When a Ti atom (bonded to 4 O, and to O of the surface) of intact adsorbed Ti(OiPr)4 on amorphous Al2O3 bearing 7.2 OH groups per square nanometer (coverage 0.45 per nm²) is calculated with r²SCAN ΔSCF on r²SCAN+rVV10 geometries (remark: its lab check passed, but had no case like this; one small patch, and a learned potential made the glass; the surface is metastable, as it has a lower form; its calibration, in a metal, may not carry over; a bond of the surface opens; less sure, as electrons probably drifted into a level that the hole pulls down; less sure for a transition metal in a compound), the Ti 2p3/2 binding energy (referenced to the vacuum level of the adsorbate-free surface, calibrated to one measured line) is 463.14 eV.
We ran PBEsol ΔSCF on r²SCAN geometries on a Ti atom (bonded to 5 N at 1.93 to 2.13 Å; 2.2 Å from the defect's centre; in the electrode's outer plane) at an O vacancy (1.9 Å into the amorphous Ta2O5 from the electrode's outer plane) in a stack of a-Ta2O5 between two TiN(001) contacts (5.2 extra O/nm²) (remark: atoms' shifts narrowly missed their lab check; one small model of the interface; a lower structure may be missing) and found that its Ti 2p3/2 CEBE (zero at EF, scale calibrated to one measured line) is 455.92 eV, its Ti 2p binding energy shift with respect to the average peak position within the electrode without the defect is 0.42 eV, its ΔE_init(Ti 2p) relative to the mean binding energy inside the electrode of the defect-free cell is 0.36 eV and its final-state contribution to the Ti 2p core-level shift relative to the mean line inside the electrode without the defect is 0.06 eV.
We ran RPBE ΔSCF on r²SCAN+rVV10 geometries on a surface Ti atom (bonded to 5 N, and to C of the adsorbate; 0.1 Å above the adsorbate-free surface's top heavy atom) beside the adsorbed product of the step AlMe2(OiPr) → AlMe(OiPr)* + Me* on bare TiN(100) (coverage 0.86 per nm²) (remark: its lab check passed, but had no case like this; the program warned about the relaxation's electronic state; its calibration, in a metal, may not carry over; the product may have lower forms) and found that its binding energy of the Ti 2p3/2 photoemission line (zero at the Fermi level, calibrated using one measured line) is 454.98 eV.